Calculations on a surface O atom (bonded to H and 2 Zn; accepting an H bond from O; 0.2 Å above the adsorbate-free surface's top heavy atom) beside the adsorbed product of the step O-H* + InEt3 → O-InEt2* + C2H6 on hydroxylated w-ZnO(0001) with a bridging OH coverage of 5.6 nm⁻² (coverage 0.92 per nm²) with r²SCAN ΔSCF on r²SCAN+rVV10 geometries (remark: its lab check passed, but had no case like this; the slab has an unscreened polarization field; the slab's own field lowers the top's lines by roughly 0.2 eV against the substrate's; the product may have lower forms) yield a BE(O 1s) relative to E_vac of the surface prior to adsorption (single-line experimental calibration) of 534.46 eV, an O 1s binding energy shift relative to the substrate peak of 1.18 eV and an initial-state part of BE(O 1s) − BE(substrate O 1s) of 0.18 eV.

Calculations on a surface O atom (bonded to Hf, and to C of the adsorbate; accepting an H bond from O; 0.6 Å above the adsorbate-free surface's top heavy atom) beside reacted hexafluorobutadiene (split into C4F5 (on O) and F (on Hf)) on aminated m-HfO₂(001) surface with bridging NH₂ and bridging OH coverages of 3.8 and 3.8 nm⁻², respectively (coverage 0.95 per nm²) with PBEsol ΔSCF on r²SCAN+rVV10 geometries (remark: its lab check passed, but had no case like this; the surface is metastable, as it has a lower form; other products may be lower) yield a BE(O 1s) relative to E_vac of the surface prior to adsorption (single-line experimental calibration) of 535.72 eV and an O 1s binding energy shift relative to the substrate peak of 0.91 eV.

With r²SCAN ΔSCF on r²SCAN+rVV10 geometries, we obtain for an O atom (in C2H6O3P; bonded to P; accepting 2 H bonds from O) of the adsorbed product of the step O-H* + PO(OMe)3 → O-PO(OMe)2* + MeOH on OH-terminated α-cristobalite SiO₂(101) bearing 4.9 single Si–OH groups per square nanometer (coverage 0.61 per nm²) (remark: its lab check passed, but had no case like this; the product may have lower forms) a BE(O 1s) relative to E_vac of the surface prior to adsorption (single-line experimental calibration) of 537.45 eV, an O 1s binding energy shift relative to the substrate peak of -0.53 eV, an initial-state part of BE(O 1s) − BE(substrate O 1s) of -0.46 eV and a ΔBE_final(O 1s) vs. substrate peak of -0.07 eV.

With PBEsol ΔSCF on r²SCAN+rVV10 geometries, we obtain for a surface O atom (bonded to 2 Al, and to Si of the adsorbate; 0.1 Å above the adsorbate-free surface's top heavy atom) beside reacted SiMe3Cl (split into C3H9Si (on O) and Cl (on Al)) on bare amorphous Al₂O₃ substrate (coverage 0.90 per nm²) (remark: its lab check passed, but had no case like this; one small patch, and a learned potential made the glass; other products may be lower) a BE(O 1s) relative to E_vac of the surface prior to adsorption (single-line experimental calibration) of 537.73 eV and an O 1s binding energy shift relative to the substrate peak of 0.84 eV.